{"compound": "Cu6GaSb", "space_group": "Pmm2", "system": "+6.75% shear strain between [001] and [100]", "method": "r2SCAN+rVV10", "density of electronic states g(E) within roughly 0.2 eV on either side of the Fermi level [states/eV per atom]": 0.259}
{"compound": "NaGeBi", "space_group": "P63mc", "method": "GAM", "density of electronic states g(E) within roughly 0.2 eV on either side of the Fermi level [states/eV per atom]": 0.129}